{"formula": "tetragonal bismuth oxyselenide", "sg": "I4/mmm, No. 139", "case": "Co_{Bi} defect, sublattice concentration 1/10", "xc": "SCAN0", "computed widest gap near the Fermi level [eV]": 1.785, "computed gap between filled and empty levels [eV]": 1.785, "net spin moment of the cell [μB]": 2, "largest spin moment on one atom [μB]": 1.986}
{"formula": "trigonal SrCoO6At", "sg": "P312, No. 149", "case": "neutral At_{i} defect, supercell of 27 atoms", "xc": "hybrid DFT (HSE06)", "remark": "doubtful", "computed widest gap near the Fermi level [eV]": 1.013}
{"formula": "monoclinic Ga4Al4N7P", "sg": "Pm, No. 6", "case": "neutral V_{Ga} defect (site 4 of 4), supercell of 32 atoms", "xc": "DFT (r2SCAN)", "remark": "doubtful: the moment doesn't fit the electron count, so bands are partly filled on this k-mesh", "computed widest gap near the Fermi level [eV]": 0.900, "computed gap between filled and empty levels [eV]": 0.000}
{"formula": "In3Ga2P5", "sg": "C2", "case": "neutral In vacancy (site 2 of 2), 30-atom cell", "xc": "DFT (r2SCAN)", "remark": "doubtful: the moment doesn't fit the electron count, so bands are partly filled on this k-mesh", "computed widest gap near the Fermi level [eV]": 0.951, "computed gap between filled and empty levels [eV]": 0.000}
{"formula": "triclinic In2Se5", "sg": "P1, No. 1", "case": "Bi_{Se} defect (site 4 of 5), sublattice concentration 1/20", "xc": "HSE06+D3(BJ)", "computed widest gap near the Fermi level [eV]": 1.230, "computed gap between filled and empty levels [eV]": 0.000}
{"formula": "orthorhombic Rb2SnAs2", "sg": "Ibam, No. 72", "case": "Ge_{As} defect, sublattice concentration 1/12", "xc": "DFT (PBEsol)", "remark": "doubtful", "computed widest gap near the Fermi level [eV]": 0.360}
{"formula": "rhombohedral stannic sulfide", "sg": "R-3m, No. 166", "case": "Pd_{Sn} defect (site 2 of 2), sublattice concentration 1/12", "xc": "HSEsol", "computed widest gap near the Fermi level [eV]": 1.770, "computed gap between filled and empty levels [eV]": 1.770, "observed": "undoped SnS2 (P-3m1): band gap = 2.17 eV"}
{"formula": "monoclinic In4Ga2P5As", "sg": "Pm, No. 6", "xc": "HSEsol", "computed widest gap near the Fermi level [eV]": 1.210, "computed gap between filled and empty levels [eV]": 1.210}
{"formula": "Rb2Te5", "sg": "C2/m", "case": "neutral Rb vacancy, 28-atom cell", "xc": "DFT (r2SCAN)", "computed widest gap near the Fermi level [eV]": 0.723, "computed gap between filled and empty levels [eV]": 0.000}
{"formula": "monoclinic La2ScAlO6", "sg": "P2_1/c, No. 14", "case": "Ca_{Sc} defect, sublattice concentration 1/4", "xc": "r²SCAN+D3(BJ)-ATM", "remark": "doubtful: the moment doesn't fit the electron count, so bands are partly filled on this k-mesh", "computed widest gap near the Fermi level [eV]": 4.809, "computed gap between filled and empty levels [eV]": 0.000}
{"formula": "monoclinic K3InP2", "sg": "C2/c, No. 15", "case": "S_{P} defect, sublattice concentration 1/8", "xc": "SOGGA", "computed widest gap near the Fermi level [eV]": 0.703, "computed gap between filled and empty levels [eV]": 0.000}
{"formula": "BiTeO4", "sg": "Cc", "case": "neutral Te-on-Bi antisite (8-fold site), 24-atom cell", "xc": "r²SCAN+D4", "computed widest gap near the Fermi level [eV]": 1.640, "computed gap between filled and empty levels [eV]": 0.000}